DFT results

crystal; space group; method; ΔH_mix relative to SnGe (P63/mmc) and SnSi (P63/mmc) [meV atom⁻¹]
ordered Sn0.5Si0.125Ge0.375; P3m1, trigonal; GFN1-xTB (tight binding); -39.13